{"formula": "ZrB12", "sg": "Fm-3m", "xc": "GGA-PBEsol", "shear modulus G [GPa]": 209, "tensile modulus [GPa]": 487}
{"formula": "La8Ir24Ga15Bi", "sg": "Cmm2", "xc": "r²SCAN", "shear modulus G [GPa]": 86, "tensile modulus [GPa]": 223}
{"formula": "Ag7SeS3", "sg": "Cm", "xc": "r²SCAN", "shear modulus G [GPa]": 9, "tensile modulus [GPa]": 25}
{"formula": "ZrHf2Si2", "sg": "P4/mbm", "xc": "r²SCAN", "shear modulus G [GPa]": 99, "tensile modulus [GPa]": 242}
{"formula": "SnTi3O8", "sg": "Cmmm", "xc": "r2SCAN+rVV10", "shear modulus G [GPa]": 112, "tensile modulus [GPa]": 289}
{"formula": "Ga2NiEr", "sg": "Cmcm", "xc": "r²SCAN", "shear modulus G [GPa]": 60, "tensile modulus [GPa]": 151}
{"formula": "Zn7MoSm16Sb32", "sg": "I-42m", "xc": "r2SCAN+rVV10", "shear modulus G [GPa]": 33, "tensile modulus [GPa]": 84}
{"formula": "ZnCeCsTe3", "sg": "Cmcm", "xc": "r2SCAN+rVV10", "shear modulus G [GPa]": 12, "tensile modulus [GPa]": 29}
{"formula": "Cd2Ge2SbAs3", "sg": "C2", "xc": "r2SCAN+rVV10", "shear modulus G [GPa]": 28, "tensile modulus [GPa]": 73}
{"formula": "CoPt15Se16", "sg": "Fmmm", "xc": "r²SCAN", "shear modulus G [GPa]": 25, "tensile modulus [GPa]": 70}
{"formula": "Cs3SrCu4S8O32", "sg": "P1", "xc": "r2SCAN+U", "shear modulus G [GPa]": 18, "tensile modulus [GPa]": 47}
{"formula": "La6As5Se", "sg": "C2/m", "xc": "r²SCAN", "shear modulus G [GPa]": 43, "tensile modulus [GPa]": 108}
{"formula": "Nb2BaNaO6", "sg": "P4/mmm", "xc": "r²SCAN", "shear modulus G [GPa]": 108, "tensile modulus [GPa]": 272}
{"formula": "Ti2HfAs", "sg": "P42/n", "xc": "GGA-PBEsol", "shear modulus G [GPa]": 69, "tensile modulus [GPa]": 179}
{"formula": "AlScO3 perovskite", "measured": "shear modulus = 140 GPa (perovskite, isotropic aggregate value)", "xc": "r²SCAN", "shear modulus G [GPa]": 132, "tensile modulus [GPa]": 331}
{"formula": "Ni23B6", "sg": "Fm-3m", "xc": "r²SCAN", "shear modulus G [GPa]": 97, "tensile modulus [GPa]": 256}
{"formula": "CsGdMgTe3", "sg": "Cmcm", "xc": "r²SCAN", "shear modulus G [GPa]": 12, "tensile modulus [GPa]": 29}
{"formula": "PdB26N27", "sg": "P1", "xc": "r2SCAN+rVV10", "shear modulus G [GPa]": 90, "tensile modulus [GPa]": 221}
{"formula": "FeNi12Si3", "sg": "P4/mmm", "xc": "r²SCAN", "shear modulus G [GPa]": 114, "tensile modulus [GPa]": 295}
{"formula": "BiMoO4", "sg": "Cmcm", "xc": "r2SCAN+rVV10", "shear modulus G [GPa]": 67, "tensile modulus [GPa]": 173}
{"formula": "InMg2AgSe4", "sg": "Cm", "xc": "r2SCAN+rVV10", "shear modulus G [GPa]": 14, "tensile modulus [GPa]": 38}
{"formula": "Pd6NaSi4", "sg": "P-6m2", "xc": "r²SCAN", "shear modulus G [GPa]": 48, "tensile modulus [GPa]": 130}
{"formula": "Ag3NO3Se", "sg": "P213", "xc": "r2SCAN+rVV10", "shear modulus G [GPa]": 9, "tensile modulus [GPa]": 26}
{"formula": "W16Sr7AsO48", "sg": "P1", "xc": "r2SCAN+U", "shear modulus G [GPa]": 37, "tensile modulus [GPa]": 97}